Compound, Symmetry, Functional, Result
CoHf3Si3, C2/m, r2SCAN meta-GGA, Hf 5d PDOS at EF (states/eV/Hf atom) 0.48; Co 3d PDOS at EF (states/eV/Co atom) 0.60; Si 3p PDOS at EF (states/eV/Si atom) 0.089
ordered Zr0.25Ti0.75, Pmm2, r2SCAN meta-GGA, Zr 4d PDOS at EF (states/eV/Zr atom) 0.62; Ti 3d PDOS at EF (states/eV/Ti atom) 0.85
Zr5SiSb2, I4/mcm, r2SCAN meta-GGA, Zr 4d PDOS at EF (states/eV/Zr atom) 0.80; Si 3p PDOS at EF (states/eV/Si atom) 0.087; Sb 5s PDOS at EF (states/eV/Sb atom) 0.009; Sb 5p PDOS at EF (states/eV/Sb atom) 0.089
ordered Zr0.5Ti0.5Mn, P4/mmm, r2SCAN meta-GGA, Zr 4d PDOS at EF (states/eV/Zr atom) 0.97; Ti 3d PDOS at EF (states/eV/Ti atom) 1.16; Mn 3d PDOS at EF (states/eV/Mn atom) 0.78
In4IrSr, Cmcm, r2SCAN meta-GGA, Sr 4d PDOS at EF (states/eV/Sr atom) 0.41; Ir 5d PDOS at EF (states/eV/Ir atom) 0.46; In 5s PDOS at EF (states/eV/In atom) 0.052; In 5p PDOS at EF (states/eV/In atom) 0.34
BaPdCu, P-6m2, r2SCAN meta-GGA, Ba 5d PDOS at EF (states/eV/Ba atom) 0.37; Pd 4d PDOS at EF (states/eV/Pd atom) 0.17; Cu 3d PDOS at EF (states/eV/Cu atom) 0.12
Mn2Cu3Sr4O4S4, Ibam, r2SCAN meta-GGA, Sr 4d PDOS at EF (states/eV/Sr atom) 0.003; Cu 3d PDOS at EF (states/eV/Cu atom) 0.006; Mn 3d PDOS at EF (states/eV/Mn atom) 0.21; O 2p PDOS at EF (states/eV/O atom) 0.057; S 3p PDOS at EF (states/eV/S atom) 0.009
Ga2In4Mg3, C2/c, r2SCAN meta-GGA, In 5s PDOS at EF (states/eV/In atom) 0.11; In 5p PDOS at EF (states/eV/In atom) 0.39; Ga 4s PDOS at EF (states/eV/Ga atom) 0.089; Ga 4p PDOS at EF (states/eV/Ga atom) 0.38
AuRhY2, P4/mmm, r2SCAN meta-GGA, Y 4d PDOS at EF (states/eV/Y atom) 0.54; Rh 4d PDOS at EF (states/eV/Rh atom) 0.47; Au 5d PDOS at EF (states/eV/Au atom) 0.093
AlPt5Sc6, P2/m, r2SCAN meta-GGA, Sc 3d PDOS at EF (states/eV/Sc atom) 0.61; Pt 5d PDOS at EF (states/eV/Pt atom) 0.22; Al 3p PDOS at EF (states/eV/Al atom) 0.54
CuRhNi2, P4/mmm, r2SCAN meta-GGA, Ni 3d PDOS at EF (states/eV/Ni atom) 0.68; Rh 4d PDOS at EF (states/eV/Rh atom) 0.66; Cu 3d PDOS at EF (states/eV/Cu atom) 0.15
Mo5W4Sc, P4/mmm, r2SCAN meta-GGA, Sc 3d PDOS at EF (states/eV/Sc atom) 0.67; W 5d PDOS at EF (states/eV/W atom) 0.24; Mo 4d PDOS at EF (states/eV/Mo atom) 0.49
SnGaPd, Pnma, r2SCAN meta-GGA, Pd 4d PDOS at EF (states/eV/Pd atom) 0.16; Ga 4s PDOS at EF (states/eV/Ga atom) 0.052; Ga 4p PDOS at EF (states/eV/Ga atom) 0.29; Sn 5s PDOS at EF (states/eV/Sn atom) 0.044; Sn 5p PDOS at EF (states/eV/Sn atom) 0.43
Nb3B2S, P6_3/mmc, r2SCAN meta-GGA, Nb 4d PDOS at EF (states/eV/Nb atom) 0.58; B 2p PDOS at EF (states/eV/B atom) 0.086; S 3p PDOS at EF (states/eV/S atom) 0.092
BaFe3Ge2, P63/mmc, r2SCAN meta-GGA, Ba 5d PDOS at EF (states/eV/Ba atom) 0.67; Fe 3d PDOS at EF (states/eV/Fe atom) 0.76; Ge 4s PDOS at EF (states/eV/Ge atom) 0.025; Ge 4p PDOS at EF (states/eV/Ge atom) 0.30
Zn2Ni7Sc3, R-3m, r2SCAN meta-GGA, Sc 3d PDOS at EF (states/eV/Sc atom) 0.45; Ni 3d PDOS at EF (states/eV/Ni atom) 0.47; Zn 3d PDOS at EF (states/eV/Zn atom) 0.012
SnCaSe2, P4/mmm, r2SCAN+rVV10, Ca 3d PDOS at EF (states/eV/Ca atom) 0.00; Sn 5s PDOS at EF (states/eV/Sn atom) 0.001; Sn 5p PDOS at EF (states/eV/Sn atom) 0.006; Se 4p PDOS at EF (states/eV/Se atom) 0.001
Al12RuY4, Im-3m, r2SCAN meta-GGA, Y 4d PDOS at EF (states/eV/Y atom) 0.55; Ru 4d PDOS at EF (states/eV/Ru atom) 0.80; Al 3p PDOS at EF (states/eV/Al atom) 0.27
InCu3La2, Fmmm, r2SCAN meta-GGA, La 5d PDOS at EF (states/eV/La atom) 1.17; La 4f PDOS at EF (states/eV/La atom) 0.13; Cu 3d PDOS at EF (states/eV/Cu atom) 0.12; In 5s PDOS at EF (states/eV/In atom) 0.039; In 5p PDOS at EF (states/eV/In atom) 1.57
In5Mg4Sc, P4/mmm, r2SCAN meta-GGA, Sc 3d PDOS at EF (states/eV/Sc atom) 0.69; In 5s PDOS at EF (states/eV/In atom) 0.088; In 5p PDOS at EF (states/eV/In atom) 0.38
Y8As3PSe3, R-3m, r2SCAN+rVV10, Y 4d PDOS at EF (states/eV/Y atom) 0.73; As 4s PDOS at EF (states/eV/As atom) 0.003; As 4p PDOS at EF (states/eV/As atom) 0.093; P 3p PDOS at EF (states/eV/P atom) 0.041; Se 4p PDOS at EF (states/eV/Se atom) 0.081
AgIrSr2C, P4/mmm, r2SCAN meta-GGA, Sr 4d PDOS at EF (states/eV/Sr atom) 0.41; Ir 5d PDOS at EF (states/eV/Ir atom) 0.30; Ag 4d PDOS at EF (states/eV/Ag atom) 0.015; C 2p PDOS at EF (states/eV/C atom) 0.23
Zn8Ni4Hf, I4/mmm, r2SCAN meta-GGA, Hf 5d PDOS at EF (states/eV/Hf atom) 1.66; Ni 3d PDOS at EF (states/eV/Ni atom) 0.58; Zn 3d PDOS at EF (states/eV/Zn atom) 0.014
Sr3MgAu3, C2/m, r2SCAN meta-GGA, Sr 4d PDOS at EF (states/eV/Sr atom) 0.57; Au 5d PDOS at EF (states/eV/Au atom) 0.036